Calculated properties

Formula  Space group  Case  Functional  Remark  Surface formation energy [J/m2]  lab value
hexagonal Fe2SeTe  #187  (11-20) surface, 4.0 Å film  SevenNet-l3i5 (machine-learned potential)  -  0.54  -
orthorhombic W-Mo compound WMo  #65  (100) surface, 11.0 Å film  DFT-PBE  doubtful: it includes the strain energy of another functional's geometry  3.62  -
monoclinic tantalum diarsenide  #12  (001) surface, 20.2 Å film  DFT (r2SCAN)  doubtful: it includes the strain energy of another functional's geometry  1.91  -
orthorhombic V-Mo compound VMo3  #65  (010) surface, 6.6 Å film  DFT-PBE  doubtful: it includes the strain energy of another functional's geometry  2.86  -
rock-salt GaN  Fm-3m  (001) surface, 10.6 Å film  SevenNet-0 (machine-learned potential)  -  0.58  -
cubic Ag-Pt compound Ag3Pt  #221  (111) surface, 6.9 Å film  PET-OMat-S (machine-learned potential)  -  0.94  -
rhombohedral caesium oxide  #166  (11-20) surface, 10.7 Å film  DFT (r2SCAN)  doubtful: it includes the strain energy of another functional's geometry  0.21  -
hexagonal silicon carbide  #194  (10-10) surface, 12.4 Å film  DFT (LDA)  -  3.65  SiC (phase not stated): mean surface energy = 2.8 J/m² (ceramic)
CsKF2  P4/mmm  (110) surface, 8.8 Å film  PET-MAD-S 1.6 (machine-learned potential)  -  0.11  -
CoNiB2  Pmc21  (010) surface, 3.9 Å film  PET-OMat-S (machine-learned potential)  -  2.29  -
zincblende zinc sulphide  -  (110) surface, 15.2 Å film  DFT-PBEsol  -  0.54  -
NiPt  P-6m2  (11-20) surface, 9.4 Å film  vdW-DF-cx  doubtful: it includes the strain energy of another functional's geometry  2.60  -
orthorhombic titanium chromium nitride Ti2CrN3  #71  (010) surface, 4.2 Å film  DFT-PBE  -  1.08  -
AgCuS  Cmcm  (100) surface, 7.8 Å film  DFT-PBEsol  -  0.30  -
body-centered cubic tungsten  -  (110) surface, 9.0 Å film  DFT (LDA)  doubtful: it includes the strain energy of another functional's geometry  3.66  W (bcc, Im-3m): mean surface energy = 2.8 J/m²
hexagonal hafnium tungsten nitride HfWN2  #187  (11-20) surface, 5.8 Å film  DFT-PBEsol  -  2.71  -
rocksalt zirconium mononitride  -  (110) surface, 6.5 Å film  LDA (VWN)  doubtful: it includes the strain energy of another functional's geometry  3.10  -
hexagonal Sc-Hf compound ScHf5  #189  (10-10) surface, 14.3 Å film  DFT (r2SCAN)  doubtful: it includes the strain energy of another functional's geometry  2.10  -
tetragonal Pd-Pb compound PdPb2  #140  (101) surface, 11.3 Å film  DFT-PBEsol  doubtful: it includes the strain energy of another functional's geometry  0.65  -
B2NP  P3m1  (11-20) surface, 8.7 Å film  DFT (r2SCAN)  doubtful: it includes the strain energy of another functional's geometry  -0.10  -
delta′-NbN  P63/mmc  (10-10) surface, 7.5 Å film  PET-OMat-S (machine-learned potential)  -  1.61  -
orthorhombic cadmium zinc selenide CdZnSe2  #26  (010) surface, 21.6 Å film  PBEsol+U  doubtful: it includes the strain energy of another functional's geometry  0.35  -
orthorhombic GeSc2Se2Te2  #44  (010) surface, 8.5 Å film  PET-MAD-S 1.6 (machine-learned potential)  -  0.29  -
TaWMo  Fmm2  (010) surface, 11.3 Å film  EAM (force field)  -  2.25  -
trigonal Ru-Co compound RuCo  #164  (10-10) surface, 4.6 Å film  SevenNet-l3i5 (machine-learned potential)  -  2.66  -
Cu2CdTiS4  I-42m  (100) surface, 13.6 Å film  DFT-PBEsol  -  0.77  -
ScTaC2  R-3m  (11-20) surface, 6.3 Å film  DFT-PBEsol  -  3.32  -
AuCu3-type In3Sc  #221  (111) surface, 12.9 Å film  DFT (r2SCAN)  doubtful: it includes the strain energy of another functional's geometry  0.58  -
orthorhombic gallium aluminum phosphide GaAl4P5  #44  (100) surface, 3.9 Å film  DFT (LDA)  doubtful: it includes the strain energy of another functional's geometry  0.89  -
orthorhombic Pd-Au-Sn compound PdAuSn8  #21  (010) surface, 17.6 Å film  MACE-MPA-0 (machine-learned potential)  -  0.35  -
RuIr  P-6m2  (11-20) surface, 9.5 Å film  MACE-MPA-0 (machine-learned potential)  -  3.15  -
Cr2PAs  Pmn21  (100) surface, 9.3 Å film  DFT-PBEsol  doubtful  2.12  -